Q: What does DFT (PBE) give for the neutral Ti_Zr defect in TiZr2HfSi8 (space group Cm) (24 atoms per supercell)?
A: The mean outward shift of the defect site's first shell of neighbours is -0.045 Å and the largest shift of a host atom is 0.067 Å.